Computed values

| Crystal | Symmetry | Case | Theory | Remark | Result |
|---|---|---|---|---|---|
| KSc2F7 | Cmmm, no. 65 | interstitial potassium (K_i) | r2SCAN with HSE06 band edges | further charges may be stable | transition level above valence band (+1/0) 6.82 eV; transition level below conduction band (+1/0) 1.52 eV |
| MgZn2N2 | P-3m1 | interstitial Zn | r2SCAN with HSE06 band edges | further charges may be stable | transition level above valence band (+2/+1) 1.44 eV; transition level below conduction band (+2/+1) 0.01 eV; transition level above valence band (+1/0) 1.45 eV; transition level below conduction band (+1/0) 0.00 eV |
| BaPr2NiO5 | Immm | (010) surface, ending in 2 O over BaPr2NiO, from the bulk band edges | HSE06 hybrid DFT | 4f levels left out | electron affinity 2.50 eV |
| beta-Si3N4 | P63/m | Ag on Si's site | HSE06 hybrid DFT | - | emission width at 300 K (hole capture at charge -3) 0.62 eV |